## YAg2Al2 (P4/nmm), (110) surface, 8.5 Å film
N12 results
DOS within ~0.2 eV of EF: 0.614 states/eV per atom

## HfZrSSe₃ (Cm), isolated sheet, 2 monolayers
SCAN results
E_vac − E_CBM: 5.2 eV

## CaNi4Sn2 (I4/mcm), (101) surface, 10.9 Å film
DFT (PBEsol) results
γ_surf: 1.4 J/m^2

## TiPt6Ga (P4/mmm), Au substituting for Pt (next to 2 Ga, 8 Pt and 2 Ti), 1 in 24
mBEEF results
remark: doubtful: it includes the strain energy of another functional's geometry
energy of substitution: 0.8 eV

## Rb₂ZnAsH (P2₁/m)
BEEF-vdW results
remark: doubtful
harmonic average of the effective mass of holes over crystal directions: 1.964 m_e

## CoPd₂Ni₅ (R3m)
r2SCAN meta-GGA results
DOS within ~0.4 eV of EF: 1.127 states/eV per atom
spin polarisation near the Fermi level: -72.42 %
maximum site-projected spin moment: 2.057 Bohr magnetons

## La3BiSe2 (P-3m1), (10-10) surface, 3.8 Å film
HSE06 hybrid DFT results
remark: doubtful
calculated bandgap: 0.6 eV

## Ca₆Mg₂O (Fm3̄m)
MACE-MPA-0 (machine-learned potential) results
cell volume per atom: 30 Å³/atom

## Nb₂Fe (I4/mcm)
DFT (PBEsol) results
DOS within ~0.2 eV of EF: 1.095 states/eV per atom
Voigt–Reuss–Hill shear modulus: 56.73 GPa
Young's modulus (Voigt–Reuss–Hill average): 156.3 GPa
second-order elastic constant C11: 290.5 GPa
second-order elastic constant C12: 192.0 GPa
second-order elastic constant C13: 159.7 GPa

## ZnCdMnNbO₆ (P1)
r2SCAN meta-GGA results
ΔHf: -2.1 eV/atom

## Ti₂Ga₃(100) slab (P4/m), 15.5 Å slab
HSE06 hybrid DFT results
calculated bandgap: 0.0 eV

## ferroelectric lithium niobate, neutral lithium-on-niobium antisite, supercell of 40 atoms
HSE06 hybrid DFT results
remark: doubtful
calculated maximum gap around the Fermi energy: 2.145 eV
measured: undoped LiNbO3 (ferroelectric, R3c): optical gap = 3.78 eV (direct, optical absorption)